## IGZO (P2/m), lithium-on-zinc substitution paired with a tungsten-on-indium substitution, Ga and Zn ordered in rows, charge +1, spin 1/2, on the In site with 6 O at a mean 2.19 Å, about C1 symmetry, nucleus: In with 6 O at 2.14 to 2.26 Å, 3.34 Å from the atom with the most spin
DD-PBE0 on HSE06 geometries results
remark: sensitive to the k-mesh; the isotropic part lacks core polarization
isotropic ¹¹⁵In hyperfine coupling a: 378 MHz
axial ¹¹⁵In hyperfine coupling b (A∥ = a + 2b): 5.56 MHz